Simulation summary

crystal, system, method, shortest bond from adsorbate O to surface Ga [Å], largest change in C-O bond length on adsorption [Å], largest change in O-H bond length on adsorption [Å]
EtOH adsorbed on bare GaP(110), "coverage 0.80 per nm², intact", r2SCAN+rVV10, 2.06, 0.030, 0.019